## Li₂AuSn₂ (space group I4₁/amd), (001) facet, half a plane of Au termination above LiSn
r2SCAN meta-GGA results
surface energy: 0.73 J/m²

## Ca₅Zn₂In (space group I4/mcm), (101) facet, half a plane of Ca termination above Ca and Zn
r2SCAN meta-GGA results
surface energy: 0.73 J/m²

## Hg₂CdS₃ (space group Cmc2₁), (110) facet, HgCdS₂ termination above Hg₂S₂
r²SCAN+rVV10 results
surface energy: 0.42 J/m²

## Li₂Sr₃ (space group P4₂/mnm), (101) facet, Li termination above Sr
r2SCAN meta-GGA results
surface energy: 0.40 J/m²

## Os (space group P63/mmc), (10-11) surface, ending in Os over Os
r2SCAN meta-GGA results
surface energy: 3.74 J/m²

## L12 TiPt₃ (space group Pm3̄m), (100) facet, half a plane of Pt termination above TiPt
r2SCAN meta-GGA results
surface energy: 2.31 J/m²

## Zr₃Se (space group P4₂/n), (110) facet, Zr termination above Zr and ZrSe
r2SCAN meta-GGA results
surface energy: 1.43 J/m²

## bismuth octaborate (space group P1̄), (101) facet, B termination above half a plane of O, half a plane of B, half a plane of O, O and O
r2SCAN meta-GGA results
surface energy: 0.64 J/m²

## double perovskite Ba₂LuSbO₆, (111) facet, half a plane of Lu termination above BaO₃
r2SCAN meta-GGA results
surface energy: 1.73 J/m²

## ScMn2 (space group Cmcm), (110) surface, ending in Sc2Mn over 2 Mn
r2SCAN meta-GGA results
surface energy: 1.57 J/m²

## Pd3In (space group Pm-3m), (111) surface, ending in Pd3In over Pd3In
r2SCAN meta-GGA results
surface energy: 1.22 J/m²

## FeIr₄ (space group I4/m), (101) facet, half a plane of Fe termination above Ir
r2SCAN meta-GGA results
surface energy: 2.88 J/m²

## Sr₂Ir(OH)₈ (space group P2₁/c), (100) facet, H (out of OH) termination above O, H, O (out of OH) and Sr
r2SCAN meta-GGA results
surface energy: 0.36 J/m²

## calcium zirconate (space group R3̄), (0001) facet, Ca termination above 3 O
r2SCAN meta-GGA results
surface energy: 0.99 J/m²

## NdRu2Ge2 (space group I4/mmm), (101) surface, ending in Ge over Ru
r2SCAN meta-GGA results
surface energy: 1.94 J/m²

## La₅Pb₃ (space group P6₃/mcm), (0001) facet, half a plane of La termination above La₃Pb₃
r2SCAN meta-GGA results
surface energy: 0.73 J/m²

## Ag6BiF12 (space group P-1), (001) surface, ending in Ag over F and AgF
r2SCAN meta-GGA results
surface energy: 0.29 J/m²

## CFTS (space group P4̄2m), (110) facet, half a plane of Cu termination above S
r2SCAN meta-GGA results
surface energy: 0.60 J/m²

## AlSiSe₃ (space group P3̄1m), (0001) facet, 3 Se termination above Si
r²SCAN+rVV10 results
surface energy: 0.14 J/m²

## NiPdGe (space group P4/nmm), (001) surface, ending in Pd over Ge
r2SCAN meta-GGA results
surface energy: 1.18 J/m²

## Sn₅Se₆ (space group C2/m), (131) facet, Sn₅Se₆ termination above Sn₅Se₆
r²SCAN+rVV10 results
surface energy: 0.33 J/m²

## CuIn₂AsTe₂ (space group I4̄m2), (116) facet, Te termination above CuIn₂As
r²SCAN+rVV10 results
surface energy: 0.54 J/m²

## CoSbS (space group Pbca), (100) surface, ending in SbS over Co
r2SCAN meta-GGA results
surface energy: 1.09 J/m²

## calcium strontium orthosilicate (space group P2₁/m), (010) facet, O termination above SrCaSiO₂
r2SCAN meta-GGA results
surface energy: 0.75 J/m²